Computed values

At the r²SCAN+D3(BJ) level, β-Hg2MoO4 (+0.8% uniaxial strain along [001]) shows a hole effective mass (harmonic mean over directions) of 0.858 mₑ, a strain energy of 0.072 meV per atom and an applied uniaxial stress (σ > 0 for tension) of 0.171 GPa.
According to rev-vdW-DF2, AlB3N3P (Imm2) (at 4.5 GPa) has a hole effective mass (harmonic mean over directions) of 0.553 mₑ.
According to DFT (LDA), CuGaBr4 (C2/m) (remark: doubtful: the gap is so narrow that the bands may be inverted) has a hole effective mass (harmonic mean over directions) of 1.415 mₑ.
According to GFN1-xTB (tight binding), β-Si3N4 (P63/m) (-1% uniaxial strain along [0001]) has a hole effective mass (harmonic mean over directions) of 1.725 mₑ, a strain energy of 1.164 meV per atom and an applied uniaxial stress (σ > 0 for tension) of -3.303 GPa.
According to rev-vdW-DF2, W2S3Te (P3m1) (+1% uniaxial strain along [1-100], other dimensions held) has a hole effective mass (harmonic mean over directions) of 0.846 mₑ, a strain energy of 1.191 meV per atom and an applied uniaxial stress (σ > 0 for tension) of 2.078 GPa.
According to DFT-PBEsol, Mn3NiF8 (P2/m) (remark: doubtful) has a hole effective mass (harmonic mean over directions) of 3.151 mₑ.
At the DFT-PBEsol level, Al2PAs (Pmn2_1) (remark: doubtful) shows a hole effective mass (harmonic mean over directions) of 0.447 mₑ.
According to DFT-PBEsol, 6H-SiC (P63mc) (+3% uniaxial strain along [0001]) has a hole effective mass (harmonic mean over directions) of 0.688 mₑ. As measured, unstrained SiC (6H, P63mc) has a hole mass of 1 m_e.
According to DFT-PBE, rocksalt RbBr (+1% biaxial strain in the (001) plane) has a hole effective mass (harmonic mean over directions) of 1.428 mₑ.
At the DFT-PBE level, CaSnZr2O6 (P4/mmm) (remark: doubtful) shows a hole effective mass (harmonic mean over directions) of 1.559 mₑ.
According to DFT-PBEsol, MgCdSnGeO6 (R3) (+3% biaxial strain in the (0001) plane) has a hole effective mass (harmonic mean over directions) of 1.992 mₑ, a strain energy of 20.94 meV per atom and a direction-averaged in-plane stress σ_ip (positive for tension) of 10.05 GPa.
At the DFT-PBE level, Sc2InAlN4 (P2/m) (-1% biaxial strain in the (010) plane) (remark: doubtful) shows a hole effective mass (harmonic mean over directions) of 0.462 mₑ.
According to mBJ, Ta3NbN4O4 (Cm) (remark: doubtful) has a hole effective mass (harmonic mean over directions) of 1.391 mₑ.
At the DFT-PBEsol level, MnSe (Cmc2_1) (remark: doubtful) shows a hole effective mass (harmonic mean over directions) of 1.000 mₑ.
According to DFT-PBEsol, a two-dimensional (2D) nanosheet of In3Al2GaSe6 (on the lattice of In3Al2GaS6) (remark: doubtful) has a hole effective mass (harmonic mean over directions) of 0.263 mₑ.
According to vdW-DF-C09, BaSc2HfO6 (R32) (remark: doubtful) has a hole effective mass (harmonic mean over directions) of 0.968 mₑ.
According to AM05, CSi2O6 (C2) has a hole effective mass (harmonic mean over directions) of 2.598 mₑ.
According to GFN1-xTB (tight binding), a two-dimensional (2D) nanosheet of WSSe (-2% biaxial strain in its plane) has a hole effective mass (harmonic mean over directions) of 0.810 mₑ, a strain energy of 10.02 meV per atom and an average in-plane stress σ_2D (+ tensile, − compressive) of -2.790 N/m.
According to rev-vdW-DF2, ZrGeCl6 (P-31m) has a hole effective mass (harmonic mean over directions) of 0.887 mₑ.
At the WC level, Bi2InGaO6 (P-6m2) shows a hole effective mass (harmonic mean over directions) of 1.345 mₑ.
At the DFT-PBE level, SnSi2O6 (C222) (remark: doubtful) shows a hole effective mass (harmonic mean over directions) of 1.989 mₑ.
According to DFT-PBEsol, KAgCl2 (P-3m1) has a hole effective mass (harmonic mean over directions) of 1.373 mₑ.
At the PBE+D3 level, SnSi5C6 (P3m1) (+2.25% biaxial strain in the (0001) plane, other dimensions held) shows a hole effective mass (harmonic mean over directions) of 0.629 mₑ.
At the DFT (LDA) level, alpha-Ga2O3 (-0.75% uniaxial strain along [1-100]) (remark: doubtful) shows a hole effective mass (harmonic mean over directions) of 1.332 mₑ.
At the DFT-PBEsol level, SrBiO3 (P21/c) (+4.5% biaxial strain in the (001) plane, other dimensions held) (remark: doubtful) shows a hole effective mass (harmonic mean over directions) of 1.023 mₑ.
At the DFT (LDA) level, Cs2RbTaO8 (I-42m) (+3% biaxial strain in the (001) plane) (remark: doubtful) shows a hole effective mass (harmonic mean over directions) of 5.064 mₑ.
According to DFT-PBE, Ca2PbSnO6 (Pmm2) (remark: doubtful) has a hole effective mass (harmonic mean over directions) of 1.648 mₑ.
According to SCAN, In2Ga2SSe3 (P3m1) has a hole effective mass (harmonic mean over directions) of 0.338 mₑ.
According to DFT-r2SCAN, rock-salt CaS (Fm-3m) (+0.75% biaxial strain in the (001) plane) has a hole effective mass (harmonic mean over directions) of 0.530 mₑ.
At the DFT-PBEsol level, MgCd4ZnS6 (P3m1) (-2.4% biaxial strain in the (10-10) plane) shows a hole effective mass (harmonic mean over directions) of 0.454 mₑ, a strain energy of 7.695 meV per atom and a direction-averaged in-plane stress σ_ip (positive for tension) of -2.058 GPa.
According to DFT (LDA), B2NP (P-6m2) has a hole effective mass (harmonic mean over directions) of 0.095 mₑ, a G_VRH of 52.41 GPa, an aggregate Young's modulus Y (VRH) of 133.3 GPa, a single-crystal elastic constant C11 of 482.7 GPa and a single-crystal elastic constant C12 of 222.7 GPa.
According to SCAN, HfWO5 (C2) (+3.6% biaxial strain in the (100) plane) (remark: doubtful) has a hole effective mass (harmonic mean over directions) of 3.264 mₑ.